- In8TeSSe6 [Cm], +0.8% biaxial strain in the (100) plane: r²SCAN+D3(BJ) orientationally averaged effective hole mass (harmonic average) 0.213 m_e
- HfZr3O8 [Amm2], -3% biaxial strain in the (001) plane: DFT (PBE) mean atomic volume 10.9 Å^3/atom